First-principles data

When LaPdSiH (P4/nmm) is calculated with Boltzmann equation in r²SCAN (remark: without scattering by electrons; metallic, and in good metals electrons carry most of the heat; the lattice part leaves out scattering by electrons, so may be too high), the κL,max/κL,min (r2SCAN, 300 K) is 1.58, the κ_lat along the lowest-conductivity axis (T = 300 K, r²SCAN) is 6.66 W/m·K and the orientation-averaged phonon thermal conductivity at room temperature from r²SCAN Boltzmann transport calculations is 9.24 W/m·K. When GeMoO4 (I41md) is calculated with Boltzmann equation in r²SCAN (remark: without scattering by electrons or spins), the κL,max/κL,min (r2SCAN, 300 K) is 1.7, the κ_lat along the lowest-conductivity axis (T = 300 K, r²SCAN) is 18.44 W/m·K and the orientation-averaged phonon thermal conductivity at room temperature from r²SCAN Boltzmann transport calculations is 22.74 W/m·K. We ran Boltzmann equation in r²SCAN on orthorhombic perovskite scandium chromite (remark: without scattering by spins) and found that its κL,max/κL,min (r2SCAN, 300 K) is 1.33, its κ_lat along the lowest-conductivity axis (T = 300 K, r²SCAN) is 5.38 W/m·K and its orientation-averaged phonon thermal conductivity at room temperature from r²SCAN Boltzmann transport calculations is 6.20 W/m·K. We ran Boltzmann equation in r²SCAN on Mg2CdSe3 (No. 9) and found that its κL,max/κL,min (r2SCAN, 300 K) is 1.15, its κ_lat along the lowest-conductivity axis (T = 300 K, r²SCAN) is 5.53 W/m·K, its mean relative phonon linewidth at room temperature (r2SCAN) is 0.9 % and its orientation-averaged phonon thermal conductivity at room temperature from r²SCAN Boltzmann transport calculations is 5.86 W/m·K.